Calculated properties

Within PBE0-D3(BJ)/SMD//B3LYP-D4, the aqueous-phase hydrolysis of the Si-N linkage by water in the SiF3-N(CH3)2 cluster representing SiCN (microsolvated by 3 additional waters, in pure water, associative channel) (remark: this method missed its lab check; the change with temperature is unreliable; ωB97M-V's Si-N barriers are far below those from measured etch rates) is found to have a log10 of the per-bond transition state theory rate in s⁻¹ at 80 °C in pure H2O of 4.9 and a log10 of the per-bond transition state theory rate in s⁻¹ at 160 °C in pure H2O of 5.0.

Within HSE06, a Hg substitutional (Hg_Ge) in germanium (at the measured lattice, charge 0, spin 1, about C3v symmetry, nucleus: Ge with 4 Ge at 2.42 to 2.45 Å, 4.1 Å from the atom with the most spin, mean of 3 alike) (remark: the ground state is unsure; probably depends on the cell's size; sensitive to the k-mesh) is found to have a Voronoi atomic spin population ρ of 0.009 electrons, a local s-channel spin population (PAW-sphere projection) of -0.001 electrons, a p contribution to the site's PAW-sphere spin magnetisation of 0.003 electrons and an atomic d spin population ρ_d (PAW sphere) of 0.002 electrons.

Within transition-state theory with Eckart tunneling on ωB97M-V//ωB97X-D3(BJ), the ligand-exchange pathway from MoH(O)2Cl + SiH4 to MoH2(O)2 + SiH3Cl in the gas phase (remark: not checked against measurements) is found to have a high-pressure-limit log₁₀(reaction efficiency per collision) at 100 °C of -16.2, a high-pressure-limit log₁₀(reaction efficiency per collision) at 200 °C of -13.6, a high-pressure-limit log₁₀(reaction efficiency per collision) at 300 °C of -12.0 and a high-pressure-limit log₁₀(reaction efficiency per collision) at 400 °C of -10.8.

The band of the Al-O stretch of OH bonded to two Al (3 modes per cell) at the reacting site after the step O-H* + HfCl4 → O-HfCl3* + HCl on hydroxylated α-Al2O3(0001), with 15.3 bridging OH per nm² (1.4 nm² cell) was studied in r²SCAN+rVV10 (remark: such values missed their lab check in r2SCAN+rVV10; the product may have lower forms; less sure, as it couples to atoms that were held), where its harmonic vibrational frequency of the band's lowest mode equals 690 cm⁻¹, its ν̃_harm of the band's highest-wavenumber component equals 710 cm⁻¹, its ω_harm for an E-field along the surface normal equals 704 cm⁻¹ and its harmonic wavenumber ν̃ probed by an in-plane electric field equals 699 cm⁻¹.